DFT results

## ordered Hg₀.₅Cd₀.₅O(100) surface (C2/m, monoclinic)
r2SCAN+rVV10 results
surface energy: 0.8 J/m²

## double perovskite Ca₂InTaO₆(111̄) surface
r²SCAN results
surface energy: 1.4 J/m²

## TiNb₃Ni₁₂(010) surface (Pmm2, orthorhombic), non-spin-polarized
r²SCAN results
surface energy: 2.7 J/m²

## PbBi₃O₇(011) surface (C222₁, orthorhombic)
r²SCAN results
remark: perhaps lowered by a distortion
surface energy: 0.4 J/m²

## Ba3GaN3 (P63/m), (20-21) surface
r²SCAN results
surface energy: 0.5 J/m²

## PdSn (Pnma), (210) surface
r²SCAN results
surface energy: 1.1 J/m²

## ThB4 (P4/mbm), (201) surface
r²SCAN results
surface energy: 2.0 J/m²

## Zr₃N₂(010) surface (Immm, orthorhombic)
r2SCAN+rVV10 results
surface energy: 1.9 J/m²

## LiSnTe2 (R-3m), (10-17) surface
r2SCAN+rVV10 results
surface energy: 0.4 J/m²

## Zr₆ON₅(131) surface (C2/m, monoclinic)
r²SCAN results
surface energy: 1.5 J/m²

## Ta₂Ge(101) surface (Pnma, orthorhombic)
r²SCAN results
surface energy: 2.2 J/m²

## Y7Pd8AuBi8 (F-43m), (100) surface
r²SCAN results
surface energy: 0.9 J/m²

## Li5Nb6O18 (P1), (01-1) surface
r²SCAN results
remark: may be polar
surface energy: 0.8 J/m²

## AgCdInS₃(001) surface (C222, orthorhombic)
r2SCAN+rVV10 results
surface energy: 0.5 J/m²

## Mo₃Re₂C(310) surface (P4₁32, cubic)
r²SCAN results
surface energy: 2.9 J/m²

## HoPO₄(100) surface (P2₁/c, monoclinic)
r²SCAN results
surface energy: 0.8 J/m²

## CaAgGe(112̄1) surface (P6̄2m, hexagonal)
r²SCAN results
surface energy: 0.9 J/m²

## SrRh3Zn2 (P6/mmm), (21-30) surface
r2SCAN+rVV10 results
surface energy: 1.7 J/m²

## K₂Pb₂Te₃(010) surface (C2/c, monoclinic)
r2SCAN+rVV10 results
surface energy: 0.3 J/m²

## LiNbO3-type ZnSnO3 (R3c), (10-17) surface
r2SCAN+rVV10 results
surface energy: 1.9 J/m²

## Ca₅Ta₄O₁₅(0001) surface (P3̄c1, trigonal)
r²SCAN results
surface energy: 0.8 J/m²

## ZrSn₂F₈(111̄) surface (P1̄, triclinic)
r2SCAN+rVV10 results
surface energy: 0.3 J/m²

## YRh3P2 (C2/m), (201) surface
r²SCAN results
surface energy: 1.7 J/m²

## MgTi3N (Pm-3m), (211) surface
r²SCAN results
surface energy: 2.3 J/m²